Calculated properties

HSE06 predicts that Ga2CuTa (space group P4/mmm) has a density of states within about 0.4 eV of the Fermi level of 0.169 states/eV per atom. r2SCAN gives elemental iron (space group Fm-3m) (remark: doubtful) a density of states within about 0.4 eV of the Fermi level of 1.562 states/eV per atom. BEEF-vdW predicts that cadmium at the zinc position (CdZn) in ZnHf4N3 (space group P6_3/mmc) (1 out of 6) has a density of states within about 0.4 eV of the Fermi level of 0.348 states/eV per atom. HSE06 gives Pt3In7 (space group Im-3m) a density of states within about 0.4 eV of the Fermi level of 0.211 states/eV per atom. PBEsol predicts that ZnAl3Mn4 (space group I4/mmm) has a density of states within about 0.4 eV of the Fermi level of 0.620 states/eV per atom, a spin polarisation near the Fermi level of -33.72 %, a shear modulus (Hill average) of 83.80 GPa, a Young's modulus (Hill average) of 209.8 GPa, a highest zone-centre vibration of the computed cell of 387.8 cm⁻¹ and a largest spin moment on one atom of 2.432 μB. r2SCAN predicts that GaIn3Pt4 (space group Fmmm) has a density of states within about 0.4 eV of the Fermi level of 0.360 states/eV per atom. r2SCAN predicts that NiCuCo3Ru3 (space group Pmm2) has a density of states within about 0.4 eV of the Fermi level of 0.912 states/eV per atom, a spin polarisation near the Fermi level of -3.81 % and a largest spin moment on one atom of 2.041 μB. SG4 gives a neutral ruthenium-site vacancy (VRu) in Ir9RuNb2 (space group P4/mmm) (48-atom supercell) a density of states within about 0.4 eV of the Fermi level of 0.709 states/eV per atom. PBEsol predicts that Sn substituting for Sb in TiNiSb (space group F-43m) (1 in 8) has a density of states within about 0.4 eV of the Fermi level of 1.206 states/eV per atom. PBEsol gives a neutral nitrogen-site vacancy (VN) in Ti3ZrN (space group Pm-3m) (35-atom supercell) a density of states within about 0.4 eV of the Fermi level of 0.982 states/eV per atom. HSE06 gives Cu3Ba2O5 (space group Cmmm) a density of states within about 0.4 eV of the Fermi level of 0.216 states/eV per atom. N12 predicts that YCu4As2 (space group P42/mnm) has a density of states within about 0.4 eV of the Fermi level of 0.265 states/eV per atom. r2SCAN predicts that Bi2MgGa (space group P4/mmm) (remark: doubtful) has a density of states within about 0.4 eV of the Fermi level of 0.438 states/eV per atom. PBEsol predicts that a neutral B interstitial in MgGa5 (space group C2/m) (36-atom cell) has a density of states within about 0.4 eV of the Fermi level of 0.365 states/eV per atom. SCAN+rVV10 predicts that Pt2Pd5Al (space group Pbam) has a density of states within about 0.4 eV of the Fermi level of 0.987 states/eV per atom. rMS-RPBEl predicts that Ti4As3 (space group I-43d) has a density of states within about 0.4 eV of the Fermi level of 0.765 states/eV per atom. r2SCAN+SOC gives a neutral platinum-on-tin antisite (PtSn) in Pt2GeSn (space group Pmmn) (32-atom supercell) a density of states within about 0.4 eV of the Fermi level of 0.401 states/eV per atom. HSE06+D3(BJ) predicts that arsenic at the sulfur position (AsS) (site 6 of 6) in SnNbS3Se (space group P3m1) (1 out of 18) has a density of states within about 0.4 eV of the Fermi level of 0.263 states/eV per atom. PBEsol gives Zr3Ni4Si4 (space group Immm) a density of states within about 0.4 eV of the Fermi level of 0.414 states/eV per atom. OFR2 gives gold at the silver position (AuAg) in SnGa6Ag (space group P4/mmm) (1 out of 4) a density of states within about 0.4 eV of the Fermi level of 0.368 states/eV per atom. rev-vdW-DF2 predicts that TaSn2TiSe8 (space group P2/m) has a density of states within about 0.4 eV of the Fermi level of 0.388 states/eV per atom. r2SCAN gives manganese at the copper position (MnCu) (site 2 of 3) in Zn4Cu3Ti (space group P4/mmm) (1 out of 12) a density of states within about 0.4 eV of the Fermi level of 0.420 states/eV per atom. OFR2 predicts that In substituting for Al in C11b Cr2Al (space group I4/mmm) (1 in 9) (remark: doubtful: the average over energy may be far from the value at the Fermi level itself, and can even change the other way) has a density of states within about 0.4 eV of the Fermi level of 0.767 states/eV per atom. PBEsol gives PtTaSi (space group P2_1/m) a density of states within about 0.4 eV of the Fermi level of 0.315 states/eV per atom, a shear modulus (Hill average) of 90.78 GPa, a Young's modulus (Hill average) of 238.9 GPa, a Poisson's ratio (Hill average) of 0.316, a longitudinal speed of sound in a polycrystal of 4.788 km/s and a transverse speed of sound in a polycrystal of 2.483 km/s.